[optB88-vdW] MnFe5 in F-43m, at 5 GPa: density of states N(E) averaged over approximately EF ± 0.2 eV = 0.952 states/eV per atom, DOS spin polarization near EF = 10.97 %, largest atomic spin magnetic moment = 3.285 μB
[DFT (PBEsol)] SrCaSi in P42/mmc (remark: without LO-TO splitting): ω_max(Γ) = 227 cm-1
[DFT (PBEsol)] tetragonal CdKRbO2 in I4mm: average electron effective mass = 0.66 m_e
[GW (G0W0 from r2SCAN)] rhombohedral Ga5In3P2As6 in R3m, +3.6% shear strain between [1-100] and [0001]: calculated direct band gap = 0.760 eV
[mTASK] cubic AlRu2Si in Fm-3m, +0.5% uniaxial strain along [110]: density of states N(E) averaged over approximately EF ± 0.2 eV = 0.360 states/eV per atom, ⟨vF⟩ = 7.250 10⁵ m/s
[DFT (r2SCAN)] tetragonal K3CsS2 in P-4m2: lowest ω_opt(Γ) (< 0 if imaginary) = 57.12 cm-1, directionally averaged lattice thermal conductivity κL at room temperature = 0.912 W/m·K, κph(300 K) perpendicular to the c axis = 0.994 W/m·K, lattice thermal conductivity parallel to c (300 K) = 0.747 W/m·K, κl,avg (300 K, no isotope scattering) = 0.913 W/m·K
[rVV10] monoclinic Mo4SeTe7 in Cm: harmonic mean of the directional hole effective masses = 1.760 m_e
[PET-OMAD-S (machine-learned potential)] rhombohedral Pd2BaSb in R-3m: lowest ω_opt(Γ) (< 0 if imaginary) = 61.66 cm-1